Calculated properties

compound & symmetry & case & method & remark & result \\
\hline
L12 AuCu$_3$ & - & magnesium on the copper site, 16.7% Mg substitution & DFT (r2SCAN) & - & lattice parameter a 3.794 Å; mean distance between the dopant and its 12 nearest neighbours 2.683 Å; ΔV/V (per-atom volumes) 4.951 % \\
ordered Cd$_{0.5}$Zn$_{0.5}$Te & Pmc2$_1$, orthorhombic & (110) slab, slab thickness = 3.8 Å & hybrid DFT (HSE06) & - & calculated smallest direct gap 2.749 eV \\
MgS (magnesium sulfide) & P4$_2$/mnm, tetragonal & tellurium on the sulfur site, substitution level 1/16 & DD-r²SCANH & - & calculated largest gap near E$_F$ 4.927 eV; calculated energy gap between occupied and unoccupied states 4.927 eV \\
ordered PbS$_{0.6}$Se$_{0.4}$ & C2/m, monoclinic & - & PET-OMat-S (machine-learned potential) & - & minimum optical phonon frequency ω$_{min}$ at the Γ point (imaginary modes negative) 24.85 cm-1 \\
CaCu2O3 & Pmmn & - & MS-B86bl & - & DOS within ~0.4 eV of E$_F$ 0.270 states/eV per atom \\
Ca$_3$Pd$_2$Ag & P4/mmm, tetragonal & (110) slab, slab thickness = 7.5 Å & DFT-LDA & doubtful & DOS within ~0.2 eV of E$_F$ 0.358 states/eV per atom \\
AcHBrI & R3m, rhombohedral & selenium on the bromine site, substitution level 1/7 & HSE06+SOC & doubtful: the moment doesn't fit the electron count, so bands are partly filled on this k-mesh & calculated largest gap near E$_F$ 3.346 eV; net spin magnetization integrated over the cell 0.734 μ_B; maximum spin magnetic moment on a single atom 0.349 μ_B; highest atom-resolved orbital moment m$_L$ in absolute value 0.047 μ_B \\
HgZn$_2$Te$_3$ & Pm, monoclinic & neutral zinc vacancy defect (site 4 of 4), 24-atom simulation cell, with respect to the elemental phases & DFT (r2SCAN) & - & defect formation energy 2.34 eV \\
NaFeH$_3$ & P6$_3$/mmc, hexagonal & - & r²SCAN-L & doubtful: it includes the strain energy of another functional's geometry & E$_f$ -0.12 eV per atom \\
Zr$_5$Pb$_3$P & P6$_3$/mcm, hexagonal & neutral zirconium vacancy defect (8-fold site), 36 atoms per supercell & DFT (r2SCAN) & - & DOS within ~0.4 eV of E$_F$ 0.564 states/eV per atom \\
KScSe$_2$ & R3m, rhombohedral & (11$\bar{2}$0) slab, slab thickness = 13.8 Å & hybrid DFT (HSE06) & - & E$_{vac}$ − E$_{VBM}$ 4.81 eV \\
Ag6Cu3Al2Sn4 & C2/m & - & rVV10 & - & mean atomic volume 20.1 Å³ per atom \\